Simulation summary

1. TiHfSi2O8 in C222: DFT (PBEsol) calculated energy gap 2.51 eV
2. Nb2VAu2 in I4/mmm: PBEsol+DMFT calculated energy gap 0.00 eV